{"compound": "VO2", "space_group": "Pbcn", "system": "(021) surface", "observed": "VO2 (P21/c): work function 4.81 eV", "method": "r²SCAN", "work function [eV]": 5.67}
{"compound": "ReOs3", "space_group": "P63/mmc", "system": "(10-10) surface", "method": "r²SCAN", "work function [eV]": 4.89}